Formula	Space group	System	Functional	Remark	Formation energy [eV per atom]	expt.
Ta4Si3Ge	Pmmm	-	PET-OMAD-S (machine-learned potential)	-	-0.25	-
Hg6S5Se	P-3m1	-	PBE	doubtful: it includes the strain energy of another functional's geometry	0.01	-
CoNiSn2	Pmm2	-	PBE	-	0.05	-
In3P2As	P3m1	-	PBE+D3	-	-0.25	-
Gd3WO6Cl3	P63/m	-	PBE+U	-	-3.09	-
W3TiS2Se6	Pm	-	PBE	doubtful: it includes the strain energy of another functional's geometry	-0.65	-
Sc3Al2N5	I4/mmm	-	PET-OMat-S+D3(BJ) (machine-learned potential)	-	-1.71	-
HfWN2	P-3m1	-	BLYP	doubtful: it includes the strain energy of another functional's geometry	-0.65	-
ZnSnO2	P4mm	-	PBE	doubtful: it includes the strain energy of another functional's geometry	-1.12	-
PtCu2Al	R-3m	-	PBEsol	-	-0.16	-
MgZn3O4	Pm-3m	-	SevenNet-l3i5 (machine-learned potential)	-	-1.65	-
AuIn3	Pm-3n	-	r2SCAN	-	0.01	-
sulvanite copper niobium sulfide	P-43m	-	PBE	-	-0.62	-
In4PAs2Sb	Pmm2	-	PBEsol	-	-0.14	-
InAlSb2	Pmc21	-	PBE+D3	doubtful: it includes the strain energy of another functional's geometry	-0.32	-
cubic calcium metasilicate perovskite	-	-	MACE-MPA-0 (machine-learned potential)	-	-2.94	CaSiO3 (wollastonite, P-1): formation enthalpy = -1631.5 kJ/mol (298.15 K)
GaB5N3P3	P-6m2	-	PET-OMat-S (machine-learned potential)	doubtful: it includes the strain energy of another functional's geometry	0.17	-
In2Sb2S3Te3	Cm	-	PET-OMat-S (machine-learned potential)	-	-0.24	-
Zr4Nb2C3N3	P-3m1	-	PBE	doubtful: it includes the strain energy of another functional's geometry	-1.22	-
CaP6	Pm-3m	-	PBEsol	-	0.59	-
trititanium aluminide	I4/mmm	-	PBE	-	-0.25	Ti3Al (ε): formation enthalpy = -110 kJ/mol
MgMnSeTe	Pmm2	-	LDA	not the ground state	-0.40	-
Hf3As2S3	P-62m	-	LDA	doubtful: it includes the strain energy of another functional's geometry	-1.21	-
ThGa	Pnma	-	r2SCAN	-	-0.61	-
germanium selenide	P63/mmc	-	PBE	doubtful: it includes the strain energy of another functional's geometry	-0.16	GeSe (Pnma): formation enthalpy = -50.3 kJ/mol (298.15 K)
BaAl2B2O7	R32	-	r2SCAN	-	-3.11	-
gamma′-Fe4C	Pm-3m	spins ferromagnetic	r2SCAN	doubtful: it includes the strain energy of another functional's geometry	0.16	-
GeBiSbTe4	I-4m2	-	PBE	doubtful: it includes the strain energy of another functional's geometry	-0.02	-
Y2PdO4	I4/mmm	-	MACE-MPA-0 (machine-learned potential)	-	-2.70	-
KBiHf2O6	C2/m	-	MACE-MPA-0 (machine-learned potential)	-	-2.73	-
cubic lanthanum aluminate	Pm-3m	-	r²SCAN+D3(BJ)	doubtful: it includes the strain energy of another functional's geometry	-3.74	La2Al2O6 (R-3c): formation enthalpy = -3588 kJ/mol (298 K)
CGeSi14	P-42m	-	PET-MAD-S 1.6 (machine-learned potential)	-	0.08	-